Computed values

[LDA] W2Ta2CN3 (Cmm2): electronic density of states near the Fermi level (within about 0.4 eV) = 0.239 states/eV per atom
[AM05] fcc palladium (remark: doubtful: the average over energy may be far from the value at the Fermi level itself, and can even change the other way): electronic density of states near the Fermi level (within about 0.4 eV) = 1.616 states/eV per atom
[PBEsol] Co7Fe (P4/mmm), Au_Co defect (site 2 of 4), x_Au = 14.3%: electronic density of states near the Fermi level (within about 0.4 eV) = 1.189 states/eV per atom, spin polarization around the Fermi energy = -62.01 %, total magnetic moment per cell = 12.23 μB, max. atomic spin moment ms = 2.424 μB
[PBEsol] TiWAl6 (P4/mmm), Nb substituting for Ti, 1 in 4: electronic density of states near the Fermi level (within about 0.4 eV) = 0.356 states/eV per atom
[PBE] AlMoNbC (P-6m2), C_i× defect, 32-atom supercell: electronic density of states near the Fermi level (within about 0.4 eV) = 0.473 states/eV per atom
[PBEsol] cubic zirconium nitride, O_N defect, substituted fraction x = 1/16: electronic density of states near the Fermi level (within about 0.4 eV) = 0.311 states/eV per atom
[SCAN] NiTiSi2 (P4/mmm): electronic density of states near the Fermi level (within about 0.4 eV) = 0.460 states/eV per atom
[PBEsol] δ′-NbN (P63/mmc), P substituting for N, 1 in 18: electronic density of states near the Fermi level (within about 0.4 eV) = 0.238 states/eV per atom
[PBEsol] In4Ni4Eu3 (I-43m), Zn_Ni defect, x_Zn = 25% (remark: doubtful): electronic density of states near the Fermi level (within about 0.4 eV) = 1.449 states/eV per atom, spin polarization around the Fermi energy = 60.54 %
[PBEsol] ZrNbO4 (P-4m2), Nb_i× defect, -2.4% biaxial strain in the (001) plane, 24-atom supercell: electronic density of states near the Fermi level (within about 0.4 eV) = 0.493 states/eV per atom
[PBEsol] Pt5Cu3Al2 (C2/m), Co substituting for Pt (next to 6 Cu and 6 Pt), 1 in 15: electronic density of states near the Fermi level (within about 0.4 eV) = 0.541 states/eV per atom, spin polarization around the Fermi energy = -10.74 %, total magnetic moment per cell = 1.883 μB, max. atomic spin moment ms = 1.589 μB
[PBEsol] Co3Fe2 (I4/mmm): electronic density of states near the Fermi level (within about 0.4 eV) = 0.808 states/eV per atom, spin polarization around the Fermi energy = -60.62 %, max. atomic spin moment ms = 2.715 μB
[PBEsol] CoNi4Al2Si3 (Amm2): electronic density of states near the Fermi level (within about 0.4 eV) = 0.392 states/eV per atom, mixing energy relative to CoNi4Al5 and CoNi4Si5 in the Cmmm structure = -48.56 meV/atom
[AM05] Cu4SbAs (P4mm), neutral Cu-on-As antisite, 24-atom cell: electronic density of states near the Fermi level (within about 0.4 eV) = 0.327 states/eV per atom
[PW91] Al4Ru3Ni (Im-3m) (remark: doubtful): electronic density of states near the Fermi level (within about 0.4 eV) = 0.524 states/eV per atom
[PBE] LiAg2Al (Fm-3m), neutral Ag vacancy, 32-atom cell: electronic density of states near the Fermi level (within about 0.4 eV) = 0.297 states/eV per atom